First-principles data

As dangling bond backed by one As atom, one Ga atom and one In atom near the Al<sub>2</sub>O<sub>3</sub> interface with the As-terminated (001) face of In<sub>0.5</sub>Ga<sub>0.5</sub>As, 1.3 Å into the In0.5Ga0.5As from interface 1, the upper As-terminated (001) face of In0.5Ga0.5As against Al2O3, total charge 0, reaction: As-H + HF → As-F + H2; hybrid DFT (HSE06) (remark: one path at one site in one model; an end point may not be fully relaxed; more than one step, with one saddle converged; the path dips below its start; not checked against measurements); barrier for the forward reaction 1.50 eV
the gas-phase dissociative ionization e⁻ + C3F3 → CF2 + C2F⁺ + 2 e⁻, parent molecule: trifluoropropargyl radical; ωB97M-V//ωB97X-D3(BJ) (remark: not checked against measurements); thermochemical threshold at 0 K 14.94 eV
clean Cu(111), H2 adsorbed on a full inhibitor layer of ethanol (bound by EtOH → C2H5O* + ½ H2; 4.7 per nm²), lateral cell area: 1.48 nm²; r2SCAN+rVV10; d<sub>min</sub>(H_mol–H_surf) 2.52 Å; net charge of the adsorbed molecule by Bader charge analysis 0.00 e
wurtzite GaN with Ge on 6.25% of the cation sites and compensating vacancies on 2.08% of the cation sites, stress-free, one quasi-random Ga44Ge3N48 cell, single domain; DFT (PBEsol) (remark: not checked against measurements); elastic tensor component C<sub>11</sub> 329 GPa; elastic tensor component C<sub>12</sub> 121 GPa; elastic tensor component C<sub>13</sub> 88 GPa; elastic tensor component C<sub>33</sub> 364 GPa; elastic tensor component C<sub>44</sub> 88 GPa